formula, symmetry, measured, theory, result
orthorhombic CaZrO3, Cmcm, "CaZrO3 (perovskite, Pnma): formation enthalpy = -1766.9 kJ/mol (298.15 K)", r2SCAN meta-GGA, ΔEf -3.54 eV atom⁻¹
MgVPO2F8, Cm, -, vdW-DF, volume 13.9 A^3/atom